DFT results

Q: What does r²SCAN give for TaVMn2Ir2Al2 [P-4m2]?
A: The near-Fermi-level density of states (DOS, window half-width ≈ 0.4 eV) is 0.161 states/eV per atom.

Q: What does AM05 give for Hf7TiZn2Ge2C4 [Aem2] (far pair)?
A: The near-Fermi-level density of states (DOS, window half-width ≈ 0.4 eV) is 0.458 states/eV per atom.

Task: estimate the HSE06 result for La2GaAl5 [Amm2].
Answer: near-Fermi-level density of states (DOS, window half-width ≈ 0.4 eV) 0.264 states/eV per atom

Q: What does r2SCAN+D3(BJ)-ATM give for a neutral Ar interstitial in Cs2NaVI6 [P-3m1] (30-atom cell) (remark: doubtful: the cells may be in different spin or electronic states, so their differences needn't come from the stated change)?
A: The near-Fermi-level density of states (DOS, window half-width ≈ 0.4 eV) is 0.109 states/eV per atom.

Task: estimate the r²SCAN result for a neutral C interstitial in MgIn5Se8 [I-4m2] (28-atom cell).
Answer: near-Fermi-level density of states (DOS, window half-width ≈ 0.4 eV) 0.098 states/eV per atom

Task: estimate the r²SCAN result for Sc substituting for Pt in L12 FePt3 [Pm-3m] (8.33% Sc) (remark: not the ground state).
Answer: near-Fermi-level density of states (DOS, window half-width ≈ 0.4 eV) 0.665 states/eV per atom, DOS spin polarization near EF -39.69 %, total spin moment ms of the cell 16.9 μ_B and highest spin moment of any atom 3.486 μ_B

Q: What does MS-B86bl give for the neutral V_Ga defect (site 6 of 8) in Ga8As3Sb5 [P1] (32-atom simulation cell)?
A: The near-Fermi-level density of states (DOS, window half-width ≈ 0.4 eV) is 0.222 states/eV per atom.

Q: What does LDA give for Ti3FeAl3Si2 [P-62m]?
A: The near-Fermi-level density of states (DOS, window half-width ≈ 0.4 eV) is 0.753 states/eV per atom.

Task: estimate the MS-PBEl result for Ti3Ir2CuGaAl2 [Amm2].
Answer: near-Fermi-level density of states (DOS, window half-width ≈ 0.4 eV) 0.487 states/eV per atom

Task: estimate the PBEsol result for the neutral V_Mg defect in Mg2Zr2Ti [I4/mmm] (65-atom simulation cell).
Answer: near-Fermi-level density of states (DOS, window half-width ≈ 0.4 eV) 0.779 states/eV per atom

Task: estimate the HSE06 result for the neutral V_Nb defect (site 1 of 5) in Nb14MoRh [P4/mmm] (32-atom simulation cell).
Answer: near-Fermi-level density of states (DOS, window half-width ≈ 0.4 eV) 0.918 states/eV per atom

Task: estimate the LDA result for SnGeTe3 [P-31m].
Answer: near-Fermi-level density of states (DOS, window half-width ≈ 0.4 eV) 0.349 states/eV per atom

Q: What does GAM give for V4MnIr5 [P4/mmm]?
A: The near-Fermi-level density of states (DOS, window half-width ≈ 0.4 eV) is 1.089 states/eV per atom and the DOS spin polarization near EF is 3.44 %.

Task: estimate the PBEsol result for the neutral V_N defect (site 6 of 6) in Hf6ZrCN6 [R3m] (42-atom simulation cell).
Answer: near-Fermi-level density of states (DOS, window half-width ≈ 0.4 eV) 0.282 states/eV per atom

Q: What does r²SCAN give for the neutral Sn_i defect in Ni7Sn8 [P2/m] (30-atom simulation cell)?
A: The near-Fermi-level density of states (DOS, window half-width ≈ 0.4 eV) is 0.355 states/eV per atom.

Q: What does HSE06 give for Ba2CoZnN [P4/mmm]?
A: The near-Fermi-level density of states (DOS, window half-width ≈ 0.4 eV) is 0.499 states/eV per atom.